Simulation summary

Crystal	Space group	System	Method	Result
Ga6Al7SbAs14	R3, No. 146	non-spin-polarized	r2SCANh	cell volume per atom 23 A^3/atom
CeZr2N4	Cmcm, No. 63	(023)-oriented surface	r2SCAN	surface energy 1.5 J/m²